LuSi (lutetium monosilicide) (Cmcm), 0.2 at% Si above stoichiometry
functional: PBEsol + transition-state theory with r2SCAN vibrations
remark: the same calculation in r2SCAN missed its lab check on diffusion in compounds; a lower path may exist
Arrhenius activation energy of the c-axis mass-transport diffusion coefficient of Lu (not the tracer coefficient) at 300 °C: 2.46 eV
log₁₀(Dc / cm² s⁻¹) for net Lu transport at 100 °C (non-tracer): -38.8
log₁₀(Dc / cm² s⁻¹) for net Lu transport at 300 °C (non-tracer): -27.3
log₁₀(Dc / cm² s⁻¹) for net Lu transport at 400 °C (non-tracer): -24.1